First-principles data

Zr5FeZn2 (Pbam)
functional: DFT-r2SCAN
maximum spin moment within an atomic sphere: 0.62 μ_B
energy of the most stable non-altermagnetic spin configuration with respect to the most stable altermagnetic one: -7.3 meV per magnetic atom